DFT results

crystal  space group  case  theory  remark  result
Cl solute at the Σ9(221)[1-10] STGB in bcc Mo  -  one solute atom per 0.89 nm²  r2SCAN  not checked against measurements  free-surface segregation energy from a substitutional site in bulk Mo (negative if bound) (solute left where the cleavage finds it) -6.35 eV
amorphous InGaZnO_x (In/Ga/Zn molar ratio 1/1/2)  -  O atom (bonded to 1 In and 3 Zn; 3.94 Å from the defect) at interstitial H (charge -1; as a hydroxyl; nearest metals Zn at 2.3 Å, In at 2.5 Å, In at 2.8 Å, Zn at 2.8 Å and Ga at 3.1 Å)  r2SCAN  not checked against measurements; a learned potential made the glass; it may ionize in a larger cell; metals trap two of the electrons, and in HSE06 such forms are almost never as stable as charge +1; includes a lasting rearrangement of the glass; without the cell's charged background, about 0.2 eV higher per unit of positive charge; with the core hole its sign may differ  initial-state O 1s binding-energy shift (relative to its element's mean in the defect-free film) 0.67 eV; initial-state O 1s binding-energy shift (relative to the same atom without the defect) 0.17 eV
CF2 adsorbed on H-terminated Si(100)-(2×1) with one H per dimer atom  -  coverage 0.85 per nm², intact  RPA@PBEsol//r2SCAN+rVV10  not checked against measurements; at best metastable, as a reacted form is lower in r2SCAN+rVV10  adsorption energy (negative if bound) -0.07 eV
gaseous NH3  -  -  PBE0-D3(BJ)  -  dipole moment 1.52 D; HOMO energy -7.71 eV; calculated HOMO-LUMO gap 7.44 eV; zero-point energy 90.6 kJ/mol; standard entropy at 298 K 192 J/(mol K)
a 3-atom Ni cluster on bare β-Mo2N(001)  -  -  PBEsol  the same calculation in r2SCAN+rVV10 missed its lab check; reactions weren't searched for, so a lower one may exist  energy of a form that breaks surface bonds, relative to the lowest intact form -0.49 eV
Ag–Cs pair (neutral atoms, isolated)  -  lowest electronic state found, relative to the separate atoms  scalar-relativistic ωB97M-V  not checked against measurements  interaction energy (1.4 Å apart) 50.62 eV; interaction energy (1.5 Å apart) 33.65 eV; interaction energy (1.6 Å apart) 22.42 eV; interaction energy (1.8 Å apart) 9.847 eV; interaction energy (2 Å apart) 4.079 eV; interaction energy (2.2 Å apart) 1.326 eV
amorphous HfO2 surface with an OH density of 6.7 nm⁻²  -  HfCl4 adsorbed on a full inhibitor layer of trimethoxy(phenyl)silane (bound by SiPh(OMe)3 + H* → SiC8H11O2* + CH4O; 2.5 per nm²), 1.19 nm² cell, gas at 10 Pa  transition-state theory on r2SCAN+rVV10  not checked against measurements; one patch of a glass that a learned potential made; with estimated vibrations  log10 of the equilibrium fractional coverage by the intact molecule, ignoring reactions (250 °C) -5.4
NH adsorbed on Ru(10-11)  -  0.93 nm² cell  rev-vdW-DF2  at best metastable in rev-vdW-DF2; lies above a mixture of thinner and denser layers in rev-vdW-DF2  work function (14.0 per nm²) 3.28 eV; mean Bader charge per adsorbate (14.0 per nm²) -0.57 e
amorphous InGaZnO4  -  Zn atom (neighbours O at 1.97, 1.99, 2.06 and 2.19 Å; H at 1.68 Å; nearest metal Zn at 2.75 Å; 1.68 Å from the defect) at interstitial H (charge -1; as H on metal; nearest metals Zn at 1.7 Å, Zn at 1.8 Å, In at 2.2 Å, Zn at 2.5 Å and In at 3.2 Å)  r2SCAN  not checked against measurements; a learned potential made the glass; usually not the lowest form at this charge; without the cell's charged background, about 0.2 eV higher per unit of positive charge; with the core hole its sign may differ  initial-state Zn 1s binding-energy shift (relative to its element's mean in the defect-free film) 0.49 eV; initial-state Zn 1s binding-energy shift (relative to the same atom without the defect) 0.06 eV
H-transfer step from adsorbed BH2 to the Rh(211) surface, BH2* → BH* + H*  -  -  rev-vdW-DF2  -  B-H distance in the transition state (breaking bond) 1.61 Å; magnitude of the transition state's imaginary frequency (rigid slab) 246 cm-1; net Bader charge on the adsorbate in the transition state -0.01 e; zero-point correction to the forward barrier -0.01 eV
[La(NH3)(OH)(H2O)7]²⁺(aq)  -  tricapped trigonal prismatic, singlet  ωB97M-V/SMD//B3LYP-D4 with no outer waters  -  HOMO energy -10.373 eV; LUMO energy (may be a diffuse state) 0.282 eV; continuum solvation energy -919.8 kJ/mol; dipole moment (about the center of mass) 8.13 D
polar dissociation of an isolated ZnCl2(CO) molecule to ZnCl(CO)⁺ and Cl⁻ by electron impact  -  -  CCSD(T)//ωB97X-D3(BJ)  not checked against measurements  thermochemical threshold energy at 0 K 8.06 eV
adsorbed Co monomer on ML 1T-SnS2  -  -  PBEsol  the same calculation in r2SCAN+rVV10 missed its lab check on metal adatoms  adsorption energy from the free atom (negative if bound) -5.097 eV
amorphous InGaZnO_x (In/Ga/Zn molar ratio 2/1/1)  -  In atom (bonded to 6 O; 3.45 Å from the defect) at an O vacancy holding one H (charge -1; as H on metal; the missing O was bonded to 1 In, 1 Ga and 2 Zn; nearest metals In at 1.8 Å, Zn at 2.0 Å, Zn at 2.3 Å, Ga at 2.7 Å and Ga at 3.5 Å)  HSE06 on r2SCAN geometries  such values missed their lab check, which had only other elements; a learned potential made the glass; it may ionize in a larger cell; metals trap two of the electrons, and in HSE06 such forms are almost never as stable as charge +1  quadrupole coupling C_Q of ¹¹⁵In -143 MHz
gaseous Ba(OH)2⁺  -  doublet, cation of: dihydroxobarium  ωB97X-D3(BJ)  -  Hirshfeld charge on the Ba atom 1.28 e; Hirshfeld charge on each hydroxo ligand -0.14 e; Hirshfeld spin population on the Ba atom -0.01; Hirshfeld spin population on each hydroxo ligand 0.50
gaseous ZnMe(NiPr2)  -  name: (diisopropylamido)(methyl)zinc  ωB97M-V//ωB97X-D3(BJ)  not checked against measurements  vertical ionization energy 7.28 eV; adiabatic ionization energy 7.05 eV
gas-phase reaction Al(CH3CH(CH3)O)(CH3)2 + SiH(OSiH3)3 → Al(Si(OSiH3)3)(CH3)2 + CH3CH(CH3)OH  -  second reactant: a molecular model of a hydride; surface modeled: silica  ωB97M-V//ωB97X-D3(BJ)  another of the model's groups binds in the highest saddle, which may lie too low  Eckart tunneling factor at the highest transition state (100 °C) 1; Eckart tunneling factor at the highest transition state (200 °C) 1; Eckart tunneling factor at the highest transition state (300 °C) 1; Eckart tunneling factor at the highest transition state (400 °C) 1
SiCl2CH3 on Cu(111)  -  -  r2SCAN+rVV10//rev-vdW-DF2  the same calculation in rev-vdW-DF2 missed its lab check  formation energy (against CH4(g), SiH4(g), HCl(g) and H2(g)) -2.49 eV
ZrO2 in space group Pca2₁ (No. 29)  -  (101) film at +1% biaxial strain, single domain, axis 1 the long one and 3 along the polarization as counted from fluorite  r2SCAN+rVV10  not checked against measurements  piezoelectric constant d33,f of a clamped film (along its normal) -3.46 pm/V
the Σ51 (551)[1-10] symmetric tilt grain boundary in rock-salt ZrN  -  -  r2SCAN  not checked against measurements  work of separation to the crystal's plain, relaxed faces 3.39 J/m²; work of cleaving the perfect crystal on the boundary's planes 5.36 J/m²
stack of amorphous SiO2 on amorphous InGaZnO4 (model 2)  -  interface 2  HISS  one small model of the interface; the same calculation in HSE06 missed its lab check  valence band offset (VBM of amorphous InGaZnO4 less that of amorphous SiO2) 0.87 eV; conduction band offset (CBM of amorphous SiO2 less that of amorphous InGaZnO4) 4.12 eV
Sn substituting for In in free-standing monolayer InSe  -  -  r2SCAN+rVV10+SOC  such values missed their lab check  transition level above valence band (+1/0) 1.46 eV; transition level below conduction band (+1/0) 0.59 eV; transition level relative to the vacuum level (+1/0) -4.78 eV; transition level above valence band (0/-1) 1.93 eV; transition level below conduction band (0/-1) 0.12 eV; transition level relative to the vacuum level (0/-1) -4.31 eV
fluorinated bixbyite Y2O3(111), with 3.1 F per nm²  -  reaction YCl2* + F* → Y vacancy + YFCl2(g) at a top Y atom (originally bonded to 3 O and 3 F), 1.94 nm² cell  ωB97M-V//r2SCAN+rVV10  not checked against measurements; a state may be metastable  desorption energy of the etch product 9.03 eV
amorphous TiO2 surface with an OH density of 4.1 nm⁻²  -  reaction HfCpCl3 → Hf(C5H5)Cl2* + Cl* (HfCpCl3 = trichloro(cyclopentadienyl)hafnium), 1.46 nm² cell  ωB97M-V//r2SCAN+rVV10  not checked against measurements; one patch of a glass that a learned potential made; the product is barely a minimum  reaction energy (from the separated reactants to the adsorbed products) -1.54 eV
Ir_5 cluster on the clean TiN(100) surface  -  unreacted with the surface  r2SCAN+rVV10  this method missed its lab check; a larger cell may hold a lower, longer shape  energy of the heaped or upright form less the flat-lying form -1.01 eV
beta-trisilicon tetranitride  -  Si self-interstitial (Si_i), charge +2, atom: N with 4 Si at 1.79 to 2.06 Å, 2.1 Å from the defect  r2SCAN  -  Bader charge of N (ground state) -2.33 e; change in the Bader charge of N (from the perfect crystal) -0.02 e
an O vacancy holding one H in amorphous In-Ga oxide (In:Ga = 1:2)  -  -  DD-PBE0  a learned potential made the glass; not checked against measurements; leaves out levels buried in the valence band; some of its traps are shallow in r2SCAN, and may ionise in a larger cell  standard deviation over sites of the filled Kohn-Sham defect level (charge -1) 0.30 eV
orthorhombic dinickel silicide  Pnma, no. 62  interstitial C diffusion  r2SCAN+rVV10 on rescaled r2SCAN geometries  not checked against measurements  migration barrier for diffusion along [010] (without zero-point energy) 0.89 eV; migration barrier for diffusion along [010] (with zero-point energy from r2SCAN) 0.85 eV
amorphous InGaZnO_x (In/Ga/Zn molar ratio 5/1/3)  -  random O atom, defect-free  r2SCAN with half a core hole  such values missed their lab check; a learned potential made the glass  centroid of the O K-edge absorption (over 528 to 548 eV, with 1 eV broadening, calibrated to ZnO's measured peak, mean over the 4 sites where it's bonded to 3 In) 538.37 eV; centroid of the O K-edge absorption (over 528 to 548 eV, with 1 eV broadening, calibrated to ZnO's measured peak, mean over the 5 sites where it's bonded to 3 In and 1 Zn) 538.43 eV
cubic ruthenium monosilicide  Pm-3m, no. 221  free-standing [100] nanowire (d = 0.47 nm), 4 atoms per repeat, as Ru2Si2  r2SCAN  -  mean change in bond length on relaxing from the ideal cut -5.0 %; largest distance between nuclei across the wire 2.7 Å
reaction acac* → CH3CCHC(CH3)O* + O* on Al-terminated RuAl(100)  -  acac: acetylacetonate  harmonic transition-state theory on optB88-vdW//rev-vdW-DF2  the same calculation in rev-vdW-DF2 missed its lab check on barriers  log10 of the forward rate constant in s⁻¹ (200 °C) 7.5; log10 of the forward rate constant in s⁻¹ (300 °C) 8.5; log10 of the forward rate constant in s⁻¹ (400 °C) 9.3; log10 of the backward rate constant in s⁻¹ (300 °C, per site at unit coverages) 5.5
interstitial O in amorphous In-Ga-Zn oxide (In:Ga:Zn = 3:1:2)  -  at a site where it rests at charge 0 as a peroxide ion, with O bonded to Ga at 1.86 Å, In at 2.27 Å, and O bonded to Zn at 2.02 Å, In at 2.32 Å  HSE06  a learned potential made the glass; not checked against measurements, and a related check on crystals missed; one site in one model  transition level above valence band (0/-2) 1.82 eV